{"formula": "Zn in place of one Mo atom in the top plane of the Mo(111) surface", "xc": "BEEF-vdW on rescaled rev-vdW-DF2 geometries", "remark": "the same calculation in rev-vdW-DF2 missed its lab check on pure metals", "E_f(Zn_Mo) with respect to solid Zn and Mo [eV]": -0.84, "impurity segregation energy, E(this site) − E(same site type 5.2 Å deep) [eV]": -1.78}